Calculated properties

Task: estimate the DFT-r2SCAN result for Al3 Hf1 Pd4 (#166).
Answer: average volume per atom 15.3 Å^3/atom

Q: What does PET-MAD-S 1.6+D3(BJ) (machine-learned potential) give for B1 Cu1 Hg2 S2 Se2 (#1)?
A: The average volume per atom is 20.4 Å^3/atom.

Task: estimate the MEAM (force field) result for Co1 Fe2 Mn2 (#160).
Answer: average volume per atom 11.9 Å^3/atom

Q: What does HSE06+D3 give for Br1 Po1 Sc1 (#59)?
A: The average volume per atom is 31.7 Å^3/atom.

Task: estimate the vdW-DF3-opt2 result for Ca1 H1 N1 Sr1 (#74).
Answer: average volume per atom 17.5 Å^3/atom

Task: estimate the DFT-PBEsol result for S3 Se1 Sn1 W1 (#44).
Answer: average volume per atom 22.8 Å^3/atom

Q: What does PBEsol+D3(BJ) give for F6 Ga1 H6 In1 N2 (#8)?
A: The average volume per atom is 9.5 Å^3/atom.

Q: What does DFT-PBEsol give for Cd3 Hf4 Mg1 Pt6 (#6) (remark: doubtful: it relaxed to a cell whose proportions differ from the given one's by over 8%)?
A: The average volume per atom is 18.6 Å^3/atom.

Q: What does DFT-PBEsol give for Ag4 Ga1 Sb2 Sn1 (#25)?
A: The average volume per atom is 20.3 Å^3/atom.

Task: estimate the HSE12s result for ScZrFeGe2 (C2/m).
Answer: average volume per atom 16.8 Å^3/atom

Q: What does PET-OMat-S (machine-learned potential) give for Al1 Co6 Ga5 (#65)?
A: The average volume per atom is 11.9 Å^3/atom.

Q: What does DFT-r2SCAN give for Mg2 Rh2 Si1 (#127)?
A: The average volume per atom is 15.9 Å^3/atom.

Task: estimate the DFT-PBEsol result for Mg1 N2 Ti1 (#62).
Answer: average volume per atom 11.3 Å^3/atom

Q: What does DFT-r2SCAN give for Ag5 Mg4 Zn1 (#123)?
A: The average volume per atom is 17.5 Å^3/atom.

Task: estimate the DFT-PBEsol result for Ru4 Sc1 Ta2 V1 (#123).
Answer: average volume per atom 14.9 Å^3/atom

Task: estimate the MACE-MPA-0 (machine-learned potential) result for Ir3 Rh1 Y2 (#166).
Answer: average volume per atom 18.2 Å^3/atom

Task: estimate the DFT-PBEsol result for Ag1 In3 La3 Rh2 (#189).
Answer: average volume per atom 23.1 Å^3/atom

Task: estimate the DFT-PBEsol result for CoAuAgSn2 (P3m1).
Answer: average volume per atom 18.6 Å^3/atom

Q: What does DFT-PBEsol give for La4PdPSeS (P2/m)?
A: The average volume per atom is 26.4 Å^3/atom.

Q: What does DFT-r2SCAN give for Co1 Ni1 Pt2 (#139)?
A: The average volume per atom is 13.3 Å^3/atom.

Q: What does DFT-r2SCAN give for Cr9 Mo2 W2 (#160)?
A: The average volume per atom is 12.9 Å^3/atom.

Task: estimate the DFT-r2SCAN result for Au1 Ba4 Pd2 (#166).
Answer: average volume per atom 33.8 Å^3/atom

Task: estimate the OFR2 result for Si2 Ti1 W1 Zr1 (#65).
Answer: average volume per atom 15.7 Å^3/atom

Task: estimate the DFT-PBEsol result for Ba2 Ga3 In1 O8 (#166).
Answer: average volume per atom 14.0 Å^3/atom